DFT results

Within r2SCAN+rVV10, the ligand transfer F* + BBr3 → Br* + BFBr2, which hands Br to a top In atom (originally bonded to 6 F) on InF3(01-12) facet (periodic surface cell, 1.17 nm² in area) is found to have a new Br–In bond length in the product of 2.69 angstrom.